crystal; case; method; remark; result
reduced-density amorphous InGaZnO4 (ρ = 5.53 g cm⁻³); "In atom (with a share of the trapped electrons; neighbours O at 2.11, 2.14, 2.32 and 2.47 Å; nearest metal Ga at 2.64 Å; 1.71 Å from the defect) at an O vacancy (charge 0; the missing O was bonded to 1 In and 2 Ga; nearest metals Ga at 1.6 Å, In at 1.7 Å, Ga at 2.5 Å, Zn at 3.0 Å and Ga at 3.5 Å)"; LAK on r2SCAN geometries; "such values missed their lab check, which had only other elements; a learned potential made the glass; the sign means little, as η is near 1"; "QCC C_Q for In-115 222 MHz; electric field gradient asymmetry parameter 0.97"
amorphous In-Ga-O with In:Ga = 3:1; "In atom (bonded to 5 O; 2.45 Å from the defect) at interstitial H (charge -1; as a hydroxyl; nearest metals In at 2.4 Å, In at 2.5 Å, In at 2.6 Å, Ga at 2.9 Å and In at 2.9 Å)"; LAK on r2SCAN geometries; "such values missed their lab check, which had only other elements; a learned potential made the glass; it may ionize in a larger cell; metals trap two of the electrons, and in HSE06 such forms are almost never as stable as charge +1"; QCC C_Q for In-115 -221 MHz
amorphous In-Ga-Zn oxide (In:Ga:Zn = 3:1:1); "In atom (bonded to 6 O; 3.75 Å from the defect) at an O vacancy holding two H (charge 0; as two H on metals; the missing O was bonded to 1 In and 3 Zn; nearest metals Zn at 1.9 Å, Zn at 2.1 Å, In at 2.1 Å, Zn at 2.8 Å and Zn at 3.3 Å)"; HSE06 on r2SCAN geometries; "such values missed their lab check, which had only other elements; a learned potential made the glass; the sign means little, as η is near 1"; QCC C_Q for In-115 222 MHz
amorphous In-Ga-Zn oxide (In:Ga:Zn = 2:1:1); "In atom (with a share of the trapped electrons; neighbours O at 2.18, 2.26, 2.35 and 2.46 Å; nearest metal Zn at 2.60 Å; 4.01 Å from the defect) at interstitial H (charge -1; as a hydroxyl; nearest metals In at 2.5 Å, Zn at 2.5 Å, In at 2.6 Å, In at 2.6 Å and Zn at 2.7 Å)"; r2SCAN; "such values missed their lab check, which had only other elements; a learned potential made the glass; metals trap two of the electrons, and in HSE06 such forms are almost never as stable as charge +1"; "QCC C_Q for In-115 -413 MHz; electric field gradient asymmetry parameter 0.29"
amorphous In-Zn oxide (In:Zn = 1:1); In atom (bonded to 6 O at 2.10 to 2.49 Å), defect-free, quenched sample 3; r2SCAN; "such values missed their lab check, which had only other elements; a learned potential made the glass"; "QCC C_Q for In-115 -224 MHz; electric field gradient asymmetry parameter 0.76"
amorphous In-Ga-Zn oxide (In:Ga:Zn = 4:1:1); "In atom (bonded to 5 O and 1 H; to 5 O without the defect; 1.95 Å from the defect) at an O vacancy holding one H (charge -1; as H on metal; the missing O was bonded to 3 In and 1 Zn; nearest metals Ga at 1.7 Å, In at 1.7 Å, In at 2.5 Å, In at 2.9 Å and Zn at 3.2 Å)"; LAK on r2SCAN geometries; "such values missed their lab check, which had only other elements; a learned potential made the glass; metals trap two of the electrons, and in HSE06 such forms are almost never as stable as charge +1"; QCC C_Q for In-115 191 MHz
amorphous In-Zn-O with In:Zn = 5:1; "In atom (bonded to 5 O; 3.66 Å from the defect) at an O vacancy holding one H (charge -1; as H on metal; the missing O was bonded to 3 In; nearest metals In at 1.9 Å, In at 2.0 Å, In at 2.4 Å, In at 2.7 Å and Zn at 4.0 Å)"; HSE06 on r2SCAN geometries; "such values missed their lab check, which had only other elements; a learned potential made the glass; the structure isn't a minimum in HSE06; it may ionize in a larger cell; metals trap two of the electrons, and in HSE06 such forms are almost never as stable as charge +1"; QCC C_Q for In-115 -232 MHz
a-InGaZnO (In:Ga:Zn = 10:1:1); "In atom (bonded to 6 O; 3.55 Å from the defect) at interstitial H (charge -1; as H on metal; nearest metals In at 1.8 Å, In at 1.8 Å, In at 3.2 Å, In at 3.3 Å and In at 3.5 Å)"; LAK on r2SCAN geometries; "such values missed their lab check, which had only other elements; a learned potential made the glass; usually not the lowest form at this charge; includes a lasting rearrangement of the glass"; QCC C_Q for In-115 127 MHz
amorphous In2O3; "In atom (bonded to 6 O; to 5 O without the defect; 3.83 Å from the defect) at an O vacancy (charge 0; the missing O was bonded to 3 In; nearest metals In at 1.5 Å, In at 2.0 Å, In at 2.3 Å, In at 3.4 Å and In at 3.6 Å)"; LAK on r2SCAN geometries; "such values missed their lab check, which had only other elements; a learned potential made the glass; it may ionize in a larger cell"; QCC C_Q for In-115 -189 MHz
a-InGaZnO (In:Ga:Zn = 3:1:2); "In atom (bonded to 5 O; to 6 O without the defect; 2.19 Å from the defect) at an O vacancy (charge +2; the missing O was bonded to 2 In and 2 Zn; nearest metals Zn at 1.9 Å, In at 2.2 Å, In at 2.3 Å, Zn at 2.5 Å and In at 3.6 Å)"; HSE06 on r2SCAN geometries; "such values missed their lab check, which had only other elements; a learned potential made the glass; the sign means little, as η is near 1"; QCC C_Q for In-115 -332 MHz
a-InGaZnO (In:Ga:Zn = 2:1:2); In atom (bonded to 5 O at 2.03 to 2.19 Å), quenched structure 1, no defects; r2SCAN; "such values missed their lab check, which had only other elements; a learned potential made the glass"; "QCC C_Q for In-115 144 MHz; electric field gradient asymmetry parameter 0.85"
a-InGaZnO (In:Ga:Zn = 5:1:3); In atom (bonded to 5 O at 2.08 to 2.24 Å) (the higher in coupling of 2 such), quenched structure 2, no defects; r2SCAN with semicore states; "such values missed their lab check, which had only other elements; a learned potential made the glass"; QCC C_Q for In-115 -209 MHz